Relaxed structures from a DFT study of Ti substituting for Sc at the coincidence interface of Al3Sc(111) with O-terminated α-quartz SiO2(0001)

They can include metastable forms and reference structures, such as a clean host or a free molecule. Learned potentials proposed many of the starting structures, and made any amorphous part.

A periodic cell (Al60O48Sc19Si20Ti), relaxed in r2SCAN with the first 24 atoms held:
148
Lattice="8.6688 5.0049 0 -8.6688 5.0049 0 -0.9895 0.6145 26.0755" pbc="T T T"
Si -1.861 3.516 21.544
Si -6.321 6.066 21.567
Si 2.376 6.011 21.687
Si -1.43 8.113 21.749
O 2.099 2.583 21.96
O -2.145 4.993 22.058
O 1.904 7.372 22.425
O -1.345 9.436 22.685
O -1.459 2.54 22.798
O 2.559 5.065 23.048
O -6.461 5.19 22.994
O -0.917 7.055 22.97
Al 2.22 3.282 23.623
Al -2.137 5.674 23.707
Al 2.312 8.431 23.849
Sc 6.624 5.895 24.072
Al -0.446 3.307 24.202
Sc 0.767 5.935 24.161
Al -0.732 8.459 24.285
Al -3.807 3.241 24.42
Al 3.835 5.717 24.376
Sc -4.898 5.806 24.434
Al -7.719 5.936 24.428
Al -3.647 8.241 24.405
Sc -1.08 3.606 0.4
Al 3.317 6.038 0.432
Sc 1.813 8.496 0.449
Al 0.34 1.074 0.516
Al 1.834 3.603 0.506
Al 0.36 6.051 0.503
Al -1.116 8.58 0.483
Al -3.968 3.552 0.644
Al -5.418 6.022 0.589
Al 6.175 6.034 0.581
Al -2.542 6.08 0.627
Sc 4.672 3.514 0.661
Al -1.078 1.895 2.875
Sc 1.806 1.891 2.891
Al -5.435 4.372 2.913
Al -2.518 4.365 2.913
Al 0.349 4.388 2.877
Al 3.221 4.396 2.911
Al 6.14 4.391 2.946
Sc -1.08 6.906 2.892
Al 1.802 6.883 2.882
Sc 4.683 6.866 2.923
Al 0.361 9.402 2.882
Al -3.974 6.87 2.952
Al 0.36 7.73 5.247
Al -2.527 2.721 5.271
Al 0.35 2.727 5.262
Al 3.238 2.724 5.274
Al -6.872 5.222 5.254
Sc -3.973 5.212 5.291
Al -1.09 5.226 5.264
Sc 1.793 5.238 5.284
Al 4.687 5.226 5.296
Sc 7.58 5.226 5.273
Al -2.533 7.716 5.284
Al 3.254 7.716 5.288
Al 0.311 1.029 7.639
Sc -1.103 3.559 7.636
Al 1.779 3.588 7.639
Al -5.432 6.043 7.608
Al 6.112 6.054 7.646
Al -1.094 8.532 7.61
Sc 1.797 8.544 7.619
Al -3.985 3.553 7.671
Sc 4.651 3.554 7.658
Al -2.56 6.037 7.668
Al 0.324 6.063 7.657
Al 3.235 6.055 7.688
Sc 1.802 1.935 9.9
Al 6.256 4.388 9.897
Ti -1.112 6.877 9.885
Al -1.086 1.878 10.015
Al -5.464 4.377 9.959
Al -3.959 6.821 9.966
Sc 4.674 6.918 10.044
Al 0.33 9.342 9.988
Al 0.337 4.457 10.052
Al 1.707 6.843 10.143
Al -2.451 4.367 10.177
Al 3.222 4.428 10.236
Al -7.051 5.405 12.096
Al -2.507 7.64 12.085
Al 5.184 5.015 12.225
Al -0.039 6.738 12.427
Al 2.457 7.97 12.418
Al 2.277 2.99 12.469
Sc -4.21 4.895 12.482
Sc -0.912 1.974 12.877
O 0.694 3.311 13.316
O -3.328 6.558 13.345
O -8.51 5.32 13.377
O -4.737 3.045 13.51
O 5.819 6.215 13.552
O -0.447 5.614 13.711
O 1.041 7.864 13.656
O 3.256 3.12 13.938
Si 0.16 4.358 14.446
Si 4.653 6.936 14.456
Si -4.295 7.16 14.519
Si 0.409 9.142 14.484
O 3.589 5.827 14.961
O -1.003 3.338 15.059
O -4.944 5.775 15.114
O -0.96 8.619 15.137
O -7.348 4.816 15.637
O 1.21 4.776 15.59
O -3.381 2.665 15.745
O -3.423 7.851 15.672
Si 2.564 5.442 16.165
Si -6.009 5.454 16.293
Si -2.036 8.337 16.306
Si -1.995 3.205 16.364
O 2.221 6.837 16.922
O -2.164 4.667 16.999
O 6.324 4.723 17.057
O -6.255 6.809 17.149
O -5.408 4.307 17.242
O 3.195 4.368 17.195
O -1.484 7.211 17.323
O -1.43 2.147 17.449
Si 2.808 7.938 17.953
Si 2.808 3.074 18.098
Si 7.01 5.695 18.144
Si -1.671 5.787 18.067
O 4.133 7.348 18.642
O -0.247 10.044 18.555
O -0.241 5.348 18.656
O 1.524 3.436 19
O -4.599 7.745 19.055
O 1.681 8.272 19.051
O -2.785 5.881 19.228
O 6.046 5.789 19.444
Si 0.578 9.251 19.699
Si 0.467 4.388 19.756
Si 4.854 6.763 19.956
Si -3.769 6.815 20.108
O -0.647 3.469 20.458
O -0.394 8.264 20.529
O -7.397 5.394 20.581
O -3.195 2.934 20.835
O 1.184 5.377 20.821
O 3.748 5.986 20.848
O -4.826 5.898 20.931
O -2.87 7.739 21.109

A periodic cell (Al60O48Sc19Si20Ti), relaxed in r2SCAN with the first 24 atoms held:
148
Lattice="8.6688 5.0049 0 -8.6688 5.0049 0 -0.9895 0.6145 26.0755" pbc="T T T"
Si -1.861 3.516 21.544
Si -6.321 6.066 21.567
Si 2.376 6.011 21.687
Si -1.43 8.113 21.749
O 2.099 2.583 21.96
O -2.145 4.993 22.058
O 1.904 7.372 22.425
O -1.345 9.436 22.685
O -1.459 2.54 22.798
O 2.559 5.065 23.048
O -6.461 5.19 22.994
O -0.917 7.055 22.97
Al 2.22 3.282 23.623
Al -2.137 5.674 23.707
Al 2.312 8.431 23.849
Sc 6.624 5.895 24.072
Al -0.446 3.307 24.202
Sc 0.767 5.935 24.161
Al -0.732 8.459 24.285
Al -3.807 3.241 24.42
Al 3.835 5.717 24.376
Sc -4.898 5.806 24.434
Al -7.719 5.936 24.428
Al -3.647 8.241 24.405
Sc -1.071 3.601 0.4
Al 3.324 6.032 0.434
Sc 1.822 8.492 0.449
Al 0.349 1.069 0.518
Al 1.844 3.597 0.504
Al 0.371 6.045 0.505
Al -1.107 8.575 0.484
Al -3.958 3.549 0.646
Al -5.41 6.018 0.59
Al 6.184 6.029 0.58
Al -2.532 6.075 0.625
Sc 4.682 3.509 0.661
Al -1.061 1.887 2.875
Sc 1.822 1.882 2.895
Al -5.418 4.364 2.914
Al -2.501 4.357 2.912
Al 0.365 4.379 2.876
Al 3.24 4.386 2.912
Al 6.158 4.383 2.945
Sc -1.063 6.896 2.891
Al 1.819 6.872 2.881
Sc 4.701 6.857 2.923
Al 0.378 9.393 2.88
Al -3.957 6.862 2.953
Al 0.387 7.717 5.242
Al -2.502 2.713 5.268
Al 0.38 2.716 5.265
Al 3.261 2.708 5.28
Al -6.848 5.216 5.259
Sc -3.962 5.198 5.296
Al -1.066 5.213 5.262
Sc 1.823 5.213 5.284
Al 4.717 5.212 5.299
Sc 7.613 5.225 5.269
Al -2.511 7.707 5.282
Al 3.277 7.698 5.286
Al 0.371 1.035 7.646
Sc -1.076 3.558 7.629
Al -5.429 6.042 7.633
Al 0.375 6.033 7.633
Al 6.159 6.043 7.645
Al -1.06 8.545 7.59
Sc 1.826 8.515 7.612
Al -3.959 3.527 7.674
Al 1.816 3.546 7.67
Sc 4.699 3.538 7.663
Al -2.558 6.012 7.656
Al 3.27 6.034 7.686
Ti 1.838 1.921 9.88
Al -5.462 4.377 9.948
Al 6.295 4.428 9.91
Sc -1.083 6.852 9.927
Al 0.385 9.381 9.937
Al -1.002 1.858 9.981
Al -4.001 6.814 9.997
Sc 4.715 6.89 10.044
Al 0.413 4.364 10.051
Al -2.413 4.292 10.213
Al 3.251 4.376 10.171
Al 1.777 6.793 10.184
Al -7.054 5.433 12.036
Al 5.16 4.979 12.235
Al -2.532 7.626 12.151
Al 2.239 2.993 12.393
Al 2.435 8.006 12.424
Sc -4.195 4.902 12.455
Al -0.055 6.772 12.56
Sc -0.973 2.011 12.846
O 0.66 3.344 13.255
O -8.522 5.374 13.333
O -3.358 6.536 13.384
O -4.757 3.07 13.516
O 5.785 6.23 13.524
O 1.037 7.927 13.691
O -0.436 5.644 13.839
O 3.207 3.107 13.877
Si 4.632 6.95 14.449
Si 0.174 4.332 14.463
Si -4.35 7.173 14.515
Si 0.373 9.219 14.473
O 3.577 5.834 14.957
O -0.987 3.297 15.058
O -4.997 5.809 15.143
O -1.008 8.682 15.097
O 1.248 4.69 15.604
O -7.421 4.899 15.648
O -3.472 7.903 15.644
O -3.38 2.663 15.736
Si 2.572 5.423 16.172
Si -6.06 5.479 16.314
Si -2.071 8.358 16.273
Si -1.99 3.192 16.359
O 2.203 6.811 16.931
O -2.154 4.656 16.987
O 6.306 4.723 17.065
O -5.461 4.292 17.215
O 3.225 4.371 17.209
O -6.275 6.816 17.201
O -1.51 7.207 17.259
O -1.433 2.14 17.452
Si 2.789 7.926 17.949
Si -1.686 5.8 18.041
Si 2.803 3.094 18.121
Si 7.003 5.691 18.147
O 4.128 7.361 18.637
O -0.254 10.039 18.557
O -0.261 5.386 18.662
O 1.512 3.48 18.997
O -4.615 7.769 19.09
O 1.671 8.262 19.055
O -2.806 5.9 19.196
O 6.039 5.793 19.446
Si 0.575 9.25 19.7
Si 0.449 4.418 19.755
Si 4.847 6.77 19.95
Si -3.774 6.819 20.111
O -0.656 3.481 20.45
O -0.397 8.264 20.529
O -7.396 5.394 20.578
O -3.198 2.935 20.837
O 1.169 5.392 20.832
O 3.74 5.988 20.837
O -4.825 5.893 20.934
O -2.868 7.731 21.113

A periodic cell (Al60O48Sc19Si20Ti), relaxed in r2SCAN with the first 24 atoms held:
148
Lattice="8.6688 5.0049 0 -8.6688 5.0049 0 -0.9895 0.6145 26.0755" pbc="T T T"
Si -1.861 3.516 21.544
Si -6.321 6.066 21.567
Si 2.376 6.011 21.687
Si -1.43 8.113 21.749
O 2.099 2.583 21.96
O -2.145 4.993 22.058
O 1.904 7.372 22.425
O -1.345 9.436 22.685
O -1.459 2.54 22.798
O 2.559 5.065 23.048
O -6.461 5.19 22.994
O -0.917 7.055 22.97
Al 2.22 3.282 23.623
Al -2.137 5.674 23.707
Al 2.312 8.431 23.849
Sc 6.624 5.895 24.072
Al -0.446 3.307 24.202
Sc 0.767 5.935 24.161
Al -0.732 8.459 24.285
Al -3.807 3.241 24.42
Al 3.835 5.717 24.376
Sc -4.898 5.806 24.434
Al -7.719 5.936 24.428
Al -3.647 8.241 24.405
Sc -1.094 3.589 0.399
Al 3.304 6.022 0.428
Sc 1.798 8.48 0.446
Al 0.326 1.057 0.511
Al 1.818 3.587 0.504
Al 0.344 6.035 0.498
Al -1.13 8.565 0.48
Al -3.984 3.534 0.634
Sc 4.654 3.495 0.649
Al -5.429 6.002 0.589
Al 6.16 6.018 0.576
Al -2.554 6.064 0.623
Al -1.104 1.866 2.868
Sc 1.778 1.859 2.885
Al -5.464 4.339 2.904
Al -2.544 4.336 2.903
Al 0.322 4.357 2.868
Al 3.196 4.366 2.899
Al 6.114 4.362 2.932
Al -4 6.841 2.938
Sc 4.657 6.84 2.911
Sc -1.105 6.875 2.883
Al 1.775 6.852 2.875
Al 0.335 9.371 2.873
Al 0.33 7.689 5.236
Al -2.568 2.68 5.256
Al 0.313 2.687 5.252
Al 3.2 2.677 5.257
Al -6.91 5.177 5.252
Sc -4.017 5.166 5.27
Al -1.125 5.181 5.254
Sc 1.762 5.188 5.267
Al 4.649 5.189 5.274
Sc 7.543 5.192 5.253
Al -2.57 7.675 5.263
Al 3.217 7.669 5.28
Al 0.263 0.975 7.636
Sc -1.151 3.5 7.625
Al 1.731 3.536 7.637
Sc 4.605 3.489 7.614
Al -5.481 5.986 7.597
Al -2.62 5.971 7.631
Al 0.299 5.994 7.626
Al 6.052 6.009 7.61
Al -1.138 8.492 7.57
Sc 1.748 8.486 7.63
Al -4.034 3.485 7.652
Al 3.195 6.001 7.668
Al 6.154 4.354 9.819
Sc 1.754 1.885 9.9
Sc -1.147 6.811 9.925
Ti 4.611 6.83 9.888
Al -1.208 1.792 10.035
Al -5.471 4.286 9.966
Al -4.015 6.784 9.977
Al 0.29 9.345 9.999
Al -2.562 4.231 10.127
Al 0.299 4.353 10.068
Al 3.233 4.391 10.162
Al 1.741 6.778 10.189
Al 5.285 5.343 12.079
Al -7.01 5.384 12.108
Al -2.55 7.814 12.118
Al 2.275 3.014 12.444
Sc -4.169 4.955 12.457
Al 2.535 7.941 12.451
Al -0.086 6.821 12.57
Sc -0.798 2.012 12.883
O 0.705 3.42 13.291
O -3.366 6.667 13.325
O -8.429 5.347 13.421
O -4.691 3.116 13.566
O 5.92 6.343 13.56
O 1.098 7.889 13.71
O -0.49 5.674 13.837
O 3.223 3.168 13.93
Si 0.195 4.41 14.486
Si 4.732 7.003 14.481
Si -4.318 7.23 14.524
Si 0.461 9.171 14.534
O 3.692 5.863 14.973
O -0.899 3.339 15.131
O -4.928 5.84 15.144
O -0.926 8.651 15.153
O 1.296 4.824 15.577
O -7.314 4.84 15.698
O -3.42 7.936 15.651
O -3.317 2.715 15.783
Si 2.641 5.495 16.162
Si -5.977 5.505 16.331
Si -2.033 8.396 16.302
Si -1.931 3.243 16.405
O 2.279 6.902 16.89
O -2.118 4.719 16.997
O 6.343 4.796 17.035
O 3.236 4.428 17.224
O -6.24 6.869 17.165
O -5.365 4.372 17.293
O -1.509 7.274 17.34
O -1.399 2.198 17.519
Si 2.839 7.982 17.958
Si 2.818 3.134 18.113
Si -1.67 5.843 18.075
Si 7.023 5.727 18.161
O -0.245 10.048 18.562
O -0.245 5.416 18.685
O 4.15 7.369 18.652
O 1.516 3.493 18.988
O 1.687 8.28 19.043
O -4.608 7.79 19.089
O -2.801 5.908 19.22
O 6.048 5.789 19.456
Si 0.581 9.249 19.7
Si 0.452 4.421 19.759
Si 4.855 6.764 19.962
Si -3.778 6.835 20.115
O -0.658 3.482 20.445
O -0.392 8.261 20.528
O -7.398 5.392 20.585
O 1.167 5.383 20.846
O 3.739 5.981 20.836
O -3.201 2.928 20.854
O -4.828 5.902 20.93
O -2.874 7.745 21.121

A periodic cell (Al60O48Sc19Si20Ti), relaxed in r2SCAN with the first 24 atoms held:
148
Lattice="8.6688 5.0049 0 -8.6688 5.0049 0 -0.9895 0.6145 26.0755" pbc="T T T"
Si -1.861 3.516 21.544
Si -6.321 6.066 21.567
Si 2.376 6.011 21.687
Si -1.43 8.113 21.749
O 2.099 2.583 21.96
O -2.145 4.993 22.058
O 1.904 7.372 22.425
O -1.345 9.436 22.685
O -1.459 2.54 22.798
O 2.559 5.065 23.048
O -6.461 5.19 22.994
O -0.917 7.055 22.97
Al 2.22 3.282 23.623
Al -2.137 5.674 23.707
Al 2.312 8.431 23.849
Sc 6.624 5.895 24.072
Al -0.446 3.307 24.202
Sc 0.767 5.935 24.161
Al -0.732 8.459 24.285
Al -3.807 3.241 24.42
Al 3.835 5.717 24.376
Sc -4.898 5.806 24.434
Al -7.719 5.936 24.428
Al -3.647 8.241 24.405
Sc -1.08 3.601 0.399
Al 3.316 6.033 0.429
Sc 1.812 8.491 0.448
Al 0.34 1.069 0.513
Al 1.833 3.597 0.501
Al 0.358 6.046 0.499
Al -1.117 8.574 0.48
Al -3.968 3.547 0.641
Al -5.418 6.016 0.586
Al 6.173 6.028 0.577
Al -2.541 6.075 0.624
Sc 4.67 3.508 0.655
Al -1.08 1.886 2.869
Sc 1.803 1.881 2.885
Al -5.437 4.362 2.907
Al -2.519 4.355 2.907
Al 0.346 4.378 2.87
Al 3.223 4.385 2.905
Al 6.138 4.381 2.938
Al -3.975 6.862 2.945
Sc -1.081 6.896 2.886
Al 1.801 6.873 2.876
Sc 4.682 6.856 2.917
Al 0.36 9.392 2.876
Al 0.361 7.719 5.239
Al -2.529 2.708 5.263
Al 0.348 2.716 5.256
Al 3.236 2.709 5.267
Al -6.876 5.21 5.25
Sc -3.982 5.194 5.276
Al -1.091 5.211 5.257
Sc 1.796 5.218 5.265
Al 4.687 5.208 5.29
Sc 7.58 5.219 5.254
Al -2.537 7.706 5.276
Al 3.249 7.698 5.281
Al 0.313 1.022 7.621
Sc -1.113 3.554 7.636
Al 1.774 3.563 7.627
Al -5.444 6.026 7.591
Al -2.575 6.013 7.636
Al 0.339 6.036 7.621
Al 6.113 6.037 7.633
Al -1.092 8.539 7.583
Sc 1.793 8.523 7.625
Al -3.988 3.516 7.653
Sc 4.656 3.525 7.662
Al 3.237 6.034 7.671
Sc 1.813 1.91 9.896
Al -5.472 4.34 9.942
Al 6.248 4.402 9.898
Sc -1.101 6.855 9.918
Al -1.088 1.857 9.995
Al -3.985 6.79 9.983
Sc 4.676 6.877 10.034
Al 0.335 9.373 9.993
Al 0.351 4.393 10.072
Al -2.48 4.301 10.225
Al 3.239 4.398 10.204
Al 1.747 6.797 10.181
Al -7.001 5.435 12.101
Ti -4.266 4.952 12.249
Al -2.559 7.58 12.162
Al 5.207 4.981 12.261
Al 2.259 3.028 12.444
Al 2.52 7.994 12.415
Al -0.047 6.809 12.561
Sc -0.865 2.015 12.84
O 0.68 3.411 13.275
O -3.436 6.434 13.329
O -8.425 5.381 13.408
O -4.665 3.121 13.462
O 5.85 6.25 13.512
O 1.11 7.939 13.683
O 3.216 3.084 13.928
O -0.436 5.698 13.857
Si 4.691 6.995 14.414
Si 0.182 4.39 14.483
Si -4.348 7.108 14.513
Si 0.441 9.198 14.52
O 3.617 5.883 14.919
O -0.944 3.334 15.094
O -0.95 8.653 15.103
O -4.984 5.792 15.214
O 1.281 4.756 15.596
O -3.404 7.856 15.578
O -3.35 2.687 15.724
O -7.38 4.846 15.728
Si 2.622 5.466 16.145
Si -2.04 8.341 16.256
Si -1.969 3.204 16.371
Si -6.039 5.485 16.384
O 2.255 6.855 16.905
O -2.151 4.657 17.017
O 6.32 4.713 17.036
O 3.257 4.394 17.183
O -6.285 6.845 17.225
O -5.425 4.338 17.323
O -1.497 7.21 17.272
O -1.431 2.131 17.455
Si 2.811 7.936 17.974
Si 2.817 3.134 18.116
Si 7.007 5.674 18.135
Si -1.685 5.809 18.056
O 4.14 7.338 18.647
O -0.25 10.022 18.552
O -0.26 5.405 18.68
O 1.532 3.529 18.994
O -4.605 7.8 19.091
O 1.67 8.232 19.07
O -2.809 5.917 19.205
O 6.044 5.766 19.439
Si 0.579 9.238 19.7
Si 0.449 4.432 19.762
Si 4.859 6.746 19.955
Si -3.778 6.838 20.112
O -0.651 3.483 20.451
O -0.399 8.26 20.53
O -7.391 5.385 20.575
O -3.189 2.915 20.839
O 3.743 5.974 20.842
O 1.157 5.398 20.85
O -4.827 5.905 20.929
O -2.874 7.741 21.124

A periodic cell (Al60O48Sc19Si20Ti), relaxed in r2SCAN with the first 24 atoms held:
148
Lattice="8.6688 5.0049 0 -8.6688 5.0049 0 -0.9895 0.6145 26.0755" pbc="T T T"
Si -1.861 3.516 21.544
Si -6.321 6.066 21.567
Si 2.376 6.011 21.687
Si -1.43 8.113 21.749
O 2.099 2.583 21.96
O -2.145 4.993 22.058
O 1.904 7.372 22.425
O -1.345 9.436 22.685
O -1.459 2.54 22.798
O 2.559 5.065 23.048
O -6.461 5.19 22.994
O -0.917 7.055 22.97
Al 2.22 3.282 23.623
Al -2.137 5.674 23.707
Al 2.312 8.431 23.849
Sc 6.624 5.895 24.072
Al -0.446 3.307 24.202
Sc 0.767 5.935 24.161
Al -0.732 8.459 24.285
Al -3.807 3.241 24.42
Al 3.835 5.717 24.376
Sc -4.898 5.806 24.434
Al -7.719 5.936 24.428
Al -3.647 8.241 24.405
Sc -1.066 3.588 0.407
Al 3.332 6.021 0.431
Sc 1.826 8.479 0.44
Al 0.353 1.059 0.515
Al 1.853 3.583 0.5
Al 0.378 6.033 0.502
Al -1.101 8.565 0.482
Al -3.952 3.538 0.642
Al -5.403 6.005 0.586
Al 6.19 6.019 0.576
Al -2.522 6.064 0.618
Sc 4.689 3.497 0.652
Al -1.047 1.863 2.876
Sc 1.832 1.861 2.885
Al -5.41 4.341 2.905
Al -2.488 4.335 2.909
Al 0.379 4.356 2.872
Al 3.257 4.367 2.9
Al 6.171 4.363 2.936
Al -3.944 6.84 2.935
Sc 4.718 6.842 2.92
Sc -1.05 6.873 2.881
Al 1.831 6.854 2.873
Al 0.392 9.37 2.876
Al 3.283 2.677 5.248
Al 0.405 7.69 5.233
Al -2.481 2.681 5.287
Al 0.388 2.687 5.255
Al -6.831 5.183 5.25
Sc -3.941 5.167 5.268
Al -1.044 5.173 5.261
Sc 1.851 5.192 5.261
Al 4.738 5.195 5.287
Sc 7.621 5.185 5.267
Al -2.486 7.674 5.26
Al 3.294 7.672 5.277
Al 0.371 0.971 7.636
Al 1.869 3.515 7.593
Sc 4.732 3.489 7.601
Al -5.373 5.986 7.589
Al -2.52 5.977 7.619
Al 0.399 6.003 7.585
Al -1.047 8.486 7.605
Sc 1.848 8.484 7.614
Al -3.933 3.488 7.661
Sc -1.027 3.498 7.693
Al 3.32 6 7.683
Al 6.18 5.995 7.683
Sc 1.872 1.89 9.871
Al 0.631 4.433 9.901
Sc -1.025 6.731 9.915
Al 0.386 9.297 9.939
Al -5.416 4.327 9.979
Al 6.207 4.33 9.996
Al -2.606 4.363 10.01
Al -3.929 6.836 9.987
Al -0.999 1.703 10.117
Al 3.375 4.342 10.132
Sc 4.779 6.877 10.103
Al 1.89 6.802 10.201
Ti -0.818 3.778 11.913
Al -7.114 5.375 12.084
Al -2.345 7.728 12.147
Al 2.274 2.921 12.427
Sc -4.042 4.861 12.486
Al 6.99 5.326 12.488
Al 0.022 6.671 12.513
Al 2.526 7.958 12.485
O 0.722 3.25 13.29
O -8.629 5.103 13.254
O -3.292 6.655 13.303
O -4.586 2.944 13.415
O -0.544 5.302 13.558
O 6.13 6.254 13.677
O 1.1 7.729 13.737
O 3.316 3.183 13.829
Si 4.906 6.932 14.423
Si 0.282 4.25 14.497
Si -4.273 7.226 14.478
Si 0.422 9.064 14.469
O 3.873 5.85 15.041
O -4.926 5.835 15.055
O -0.892 8.529 15.213
O 1.416 4.991 15.329
O -0.648 3.389 15.475
O -7.314 4.864 15.516
O -3.229 2.845 15.65
O -3.411 7.897 15.653
Si 2.72 5.516 16.111
Si -5.998 5.497 16.229
Si -2.04 8.368 16.335
Si -1.916 3.281 16.463
O 2.3 6.886 16.874
O 6.339 4.791 17.018
O -2.216 4.745 17.059
O -6.261 6.848 17.09
O -5.414 4.362 17.204
O 3.182 4.389 17.179
O -1.543 7.282 17.42
O -1.533 2.216 17.619
Si 2.828 7.99 17.926
Si 2.799 3.092 18.073
Si -1.685 5.833 18.122
Si 6.971 5.715 18.18
O -0.281 10.065 18.581
O -0.238 5.378 18.667
O 4.138 7.41 18.654
O 1.516 3.446 18.982
O -4.616 7.737 19.042
O 1.665 8.298 18.997
O -2.768 5.896 19.308
O 5.98 5.729 19.464
Si 0.569 9.255 19.691
Si 0.464 4.397 19.751
Si 4.84 6.771 19.952
Si -3.781 6.843 20.125
O -0.645 3.476 20.461
O -0.386 8.256 20.532
O -7.388 5.384 20.579
O -3.188 2.921 20.842
O 1.182 5.371 20.831
O 3.732 5.997 20.838
O -4.823 5.912 20.949
O -2.888 7.777 21.127

A periodic cell (Al60O48Sc19Si20Ti, net moment 0.9 μB), relaxed in r2SCAN with the first 24 atoms held:
148
Lattice="8.6688 5.0049 0 -8.6688 5.0049 0 -0.9895 0.6145 26.0755" pbc="T T T"
Si -1.861 3.516 21.544
Si -6.321 6.066 21.567
Si 2.376 6.011 21.687
Si -1.43 8.113 21.749
O 2.099 2.583 21.96
O -2.145 4.993 22.058
O 1.904 7.372 22.425
O -1.345 9.436 22.685
O -1.459 2.54 22.798
O 2.559 5.065 23.048
O -6.461 5.19 22.994
O -0.917 7.055 22.97
Al 2.22 3.282 23.623
Al -2.137 5.674 23.707
Al 2.312 8.431 23.849
Sc 6.624 5.895 24.072
Al -0.446 3.307 24.202
Sc 0.767 5.935 24.161
Al -0.732 8.459 24.285
Al -3.807 3.241 24.42
Al 3.835 5.717 24.376
Sc -4.898 5.806 24.434
Al -7.719 5.936 24.428
Al -3.647 8.241 24.405
Sc -1.079 3.605 0.397
Al 3.318 6.037 0.428
Sc 1.814 8.495 0.447
Al 0.342 1.073 0.512
Al 1.835 3.601 0.501
Al 0.36 6.05 0.499
Al -1.115 8.578 0.48
Al -3.966 3.551 0.641
Al -5.416 6.02 0.585
Al 6.176 6.032 0.577
Al -2.539 6.078 0.623
Sc 4.673 3.512 0.655
Al -1.076 1.893 2.867
Sc 1.808 1.887 2.885
Al -5.434 4.369 2.906
Al -2.515 4.362 2.905
Al 0.35 4.384 2.868
Al 3.226 4.392 2.904
Al 6.142 4.387 2.937
Al -3.972 6.868 2.944
Sc -1.077 6.902 2.885
Al 1.804 6.88 2.875
Sc 4.686 6.863 2.916
Al 0.364 9.398 2.875
Al -6.871 5.218 5.249
Al 0.367 7.728 5.238
Al -2.523 2.718 5.261
Al 0.353 2.725 5.253
Al 3.243 2.72 5.266
Sc -3.976 5.203 5.275
Al -1.086 5.22 5.255
Sc 1.802 5.229 5.264
Al 4.692 5.218 5.29
Sc 7.584 5.228 5.254
Al -2.532 7.715 5.275
Al 3.254 7.709 5.279
Al 0.319 1.033 7.62
Sc -1.104 3.565 7.628
Al 1.781 3.574 7.624
Al -5.435 6.037 7.59
Al -2.57 6.024 7.639
Al 0.346 6.048 7.62
Al 6.119 6.05 7.632
Al -1.088 8.549 7.582
Sc 1.799 8.535 7.622
Al -3.982 3.529 7.653
Sc 4.661 3.539 7.661
Al 3.243 6.047 7.673
Sc 1.816 1.923 9.891
Al -5.461 4.355 9.942
Al 6.257 4.418 9.901
Sc -1.091 6.871 9.918
Al -1.081 1.875 9.993
Al -3.975 6.804 9.981
Sc 4.684 6.891 10.038
Al 0.345 9.386 9.989
Al 0.359 4.407 10.068
Al -2.471 4.317 10.202
Al 3.244 4.409 10.215
Al 1.755 6.817 10.183
Al -7.004 5.448 12.103
Al -2.558 7.588 12.158
Ti -4.245 4.93 12.282
Al 5.202 4.978 12.26
Al 2.252 3.031 12.448
Al 2.503 8.011 12.429
Al -0.056 6.805 12.565
Sc -0.881 2.016 12.839
O 0.669 3.41 13.274
O -3.43 6.444 13.329
O -8.446 5.38 13.4
O -4.687 3.093 13.477
O 5.844 6.242 13.513
O 1.091 7.936 13.683
O 3.209 3.08 13.932
O -0.446 5.694 13.861
Si 4.683 6.976 14.423
Si 0.173 4.386 14.485
Si -4.348 7.11 14.513
Si 0.427 9.201 14.515
O 3.615 5.859 14.928
O -0.954 3.329 15.093
O -0.958 8.655 15.109
O -4.981 5.786 15.207
O 1.272 4.747 15.599
O -3.411 7.856 15.584
O -3.355 2.671 15.73
O -7.383 4.85 15.715
Si 2.614 5.452 16.152
Si -2.046 8.337 16.262
Si -1.975 3.195 16.373
Si -6.04 5.479 16.374
O 2.251 6.843 16.91
O -2.157 4.647 17.02
O 6.314 4.705 17.048
O 3.249 4.383 17.19
O -6.284 6.835 17.222
O -5.43 4.327 17.31
O -1.501 7.201 17.271
O -1.429 2.123 17.455
Si 2.81 7.929 17.972
Si 2.816 3.12 18.119
Si 7.007 5.669 18.14
Si -1.684 5.8 18.057
O 4.141 7.338 18.646
O -0.248 10.018 18.552
O -0.256 5.395 18.674
O 1.533 3.514 19.002
O -4.603 7.787 19.088
O 1.673 8.23 19.071
O -2.802 5.909 19.212
O 6.046 5.767 19.445
Si 0.581 9.236 19.701
Si 0.451 4.426 19.762
Si 4.86 6.747 19.957
Si -3.775 6.831 20.114
O -0.652 3.481 20.451
O -0.397 8.259 20.531
O -7.39 5.384 20.575
O -3.19 2.917 20.84
O 1.159 5.396 20.848
O 3.743 5.975 20.843
O -4.826 5.902 20.933
O -2.874 7.74 21.124
